Computed values

With PBEsol on rescaled r2SCAN geometries, we obtain for N hopping between interstitial positions in Ti₅Si₃ (pentatitanium trisilicide) in #193 (remark: not checked against measurements) an Em along [001] (no ZPE) of 3.25 eV and a diffusion barrier along [001] with r2SCAN zero-point correction of 3.24 eV.